Compound & System & Functional & Remark & Result \\
\hline
In-Ga-O in the amorphous phase (In:Ga at. ratio 3:1) & O atom (bonded to 3 In and 1 Ga at 2.07 to 2.51 Å), defect-free, quenched sample 8 & HSE06 on r2SCAN geometries & such values missed their lab check; a learned potential made the glass & ¹⁷O C_Q 3.01 MHz \\
interstitial H in amorphous In2O3 (in cells of 150 atoms) & 150-atom sample no. 3 & r2SCAN + transition-state theory & a learned potential made the glass; not checked against measurements & H/D diffusivity ratio, DH/DD, at 100 °C 2.4; H/D diffusivity ratio, DH/DD, at 200 °C 1.9; H/D diffusivity ratio, DH/DD, at 300 °C 1.6; H/D diffusivity ratio, DH/DD, at 400 °C 1.5 \\